Calculated properties

CdAg₂SiTeS₃(110) slab in Cm, outermost layer half a plane of Te, subsurface Cd, from the bulk band edges by r²SCAN -> ionization potential 5.23 eV
SrBiO2Br in Cmcm, (130) surface, ending in BiO2Br over Sr, from the bulk band edges by r²SCAN -> electron affinity χ 1.72 eV
Ti₂ZrPb₃O₉(010) slab in Pmm2, outermost layer half a plane of PbO, subsurface TiO₂, PbO and ZrO₂ by r²SCAN -> surface formation energy 0.84 J m-2
CaAg in Cmcm, neutral Ag vacancy, Ag-rich by r²SCAN -> formation energy without structural relaxation 0.82 eV, net magnetic moment change Δμ 0.0 μ_B
V0.5Ti1.5O3 in C2/c, random alloy by r2SCAN+U (remark: The cell didn't keep the structure that is given, since the atoms of one kind of site moved 0.10 Å together, so its values are those of a distorted form) -> mean atomic volume 10.6 Å3/atom
SnSr₃As₄ in Pnma, Te substitutional on As, Wyckoff position 4c at (0.02, 0.25, 0.39) by r2SCAN+rVV10 with HSE06 band edges (remark: further charges may be stable) -> (+1/0) charge transition level above the VBM 0.99 eV, (+1/0) charge transition level below the CBM 0.15 eV
B2 cesium chloride(321) slab, outermost layer CsCl, subsurface CsCl, from the bulk band edges by r2SCAN+rVV10 -> ionization potential 6.08 eV [lab value: CsCl (Pm-3m): ionisation energy 7.71 eV (photoelectric threshold)]
BaSi₇N₁₀ in Pc, native Si interstitial by r2SCAN with HSE06 band edges (remark: further charges may be stable) -> (-2/-4) charge transition level above the VBM 4.32 eV, (-2/-4) charge transition level below the CBM 0.95 eV